[PBEsol+SOC] cubic Mg-Sc-Cu compound MgScCu2 (Fm-3m), Cd atom occupying a Mg lattice site (CdMg), 1 in 8: density of states within about 0.4 eV of the Fermi level = 0.625 states/eV per atom
[r2SCAN] orthorhombic Y-Ir-Ni-Al compound Y2IrNiAl (Imm2), neutral Ir vacancy (VIr), 30-atom cell: density of states within about 0.4 eV of the Fermi level = 0.729 states/eV per atom
[SOGGA] orthorhombic Ba-Pt-Ga compound Ba2Pt5Ga4 (Fmmm): density of states within about 0.4 eV of the Fermi level = 0.395 states/eV per atom
[HSE06] Ge3BiGaTe6 (Cm), neutral Te vacancy (site 5 of 6), 33-atom cell: density of states within about 0.4 eV of the Fermi level = 0.275 states/eV per atom
[optB88-vdW] trigonal TiMoSeTe3 (P3m1), neutral Te vacancy (VTe) (site 2 of 6), 36-atom cell (remark: doubtful: the cell, or its vacuum, may be too small for this result): density of states within about 0.4 eV of the Fermi level = 0.373 states/eV per atom
[r2SCAN] orthorhombic Co-Ni-Cu-Al compound CoNi2Cu3Al6 (Cmmm), neutral Al-on-Cu antisite defect (AlCu) (next to 8 Al, 3 Cu and 3 Ni), 24-atom cell: density of states within about 0.4 eV of the Fermi level = 0.226 states/eV per atom, spin polarisation near the Fermi level = -14.38 %, net spin moment of the cell = 1.332 μB, largest spin moment on one atom = 0.799 μB
[optPBE-vdW] monoclinic La4RhPtTe2 (lanthanum rhodium platinum telluride) (P2/m), neutral La vacancy (VLa) (next to 2 Pt, 1 Rh and 3 Te), 32-atom cell: density of states within about 0.4 eV of the Fermi level = 0.625 states/eV per atom
[HSE06] trigonal TiCo2NiSi5 (titanium cobalt nickel silicide) (P3m1), neutral Ni vacancy (VNi), 36-atom cell: density of states within about 0.4 eV of the Fermi level = 0.282 states/eV per atom
[BEEF-vdW] tetragonal Ta-Zn-Al compound TaZnAl2 (P4/mmm), neutral Ta-on-Zn antisite defect (TaZn), 32-atom cell: density of states within about 0.4 eV of the Fermi level = 0.429 states/eV per atom
[HSE06] C40 tantalum digermanide, Na atom occupying a Ta lattice site (NaTa), 16.7% Na: density of states within about 0.4 eV of the Fermi level = 0.267 states/eV per atom
[PBEsol] hexagonal titanium monosulfide (P-6m2), Cl atom occupying a S lattice site (ClS), 1 in 27: density of states within about 0.4 eV of the Fermi level = 0.320 states/eV per atom
[PBEsol] rhombohedral Hf2Zr2MoC5 (hafnium zirconium molybdenum carbide) (R3m), neutral Mo-on-Zr antisite defect (MoZr) (site 2 of 2), 30-atom cell: density of states within about 0.4 eV of the Fermi level = 0.291 states/eV per atom
[SOGGA11] tetragonal Ag-Zn-Ga compound AgZnGa (I4mm), In atom occupying a Zn lattice site (InZn), 1 in 9: density of states within about 0.4 eV of the Fermi level = 0.252 states/eV per atom
[PBEsol] B2 NiMn (Pm-3m), Cd atom occupying a Mn lattice site (CdMn), 1 in 16: density of states within about 0.4 eV of the Fermi level = 0.774 states/eV per atom, spin polarisation near the Fermi level = -36.70 %, net spin moment of the cell = 64.3 μB, largest spin moment on one atom = 3.460 μB
[r2SCAN+SOC] tetragonal Ba-Sr-Ir compound Ba4Sr5Ir (I4/mmm), neutral Ba vacancy (VBa), 30-atom cell: density of states within about 0.4 eV of the Fermi level = 1.111 states/eV per atom
[N12] HfRhNi2 (P4/mmm), Co substituting for Rh, 1 in 8: density of states within about 0.4 eV of the Fermi level = 0.884 states/eV per atom, spin polarisation near the Fermi level = -12.55 %, net spin moment of the cell = 2.487 μB, largest spin moment on one atom = 0.708 μB
[EV93] hexagonal La-Mn-Rh compound LaMn2Rh3 (P6/mmm), neutral La-on-Mn antisite defect (LaMn), 36-atom cell: density of states within about 0.4 eV of the Fermi level = 0.698 states/eV per atom, spin polarisation near the Fermi level = 15.09 %, net spin moment of the cell = 40.28 μB, largest spin moment on one atom = 3.457 μB
[LDA] L10 VIr (P4/mmm): density of states within about 0.4 eV of the Fermi level = 1.091 states/eV per atom
[PBEsol] V5MoSi2 (P-4m2), Fe substituting for V (site 1 of 2), 1 in 20: density of states within about 0.4 eV of the Fermi level = 0.927 states/eV per atom
[LDA] monoclinic Sr-Ag-In compound Sr3Ag9In2 (C2/m): density of states within about 0.4 eV of the Fermi level = 0.427 states/eV per atom
[PBEsol] monoclinic Si6C5Ge (Pm): density of states within about 0.4 eV of the Fermi level = 0.090 states/eV per atom
[r2SCAN+SOC] tetragonal Y-V-Pd compound Y3VPd12 (P4/mmm), neutral Pd vacancy (Vac_Pd) (site 5 of 5), 32-atom cell: density of states within about 0.4 eV of the Fermi level = 0.471 states/eV per atom
[HISS+SOC] orthorhombic VWGeSi3 (Amm2): density of states within about 0.4 eV of the Fermi level = 0.253 states/eV per atom
[optB88-vdW] orthorhombic TaV2Si6 (tantalum vanadium silicide) (C222), neutral Ta vacancy (Vac_Ta), 36-atom cell: density of states within about 0.4 eV of the Fermi level = 0.391 states/eV per atom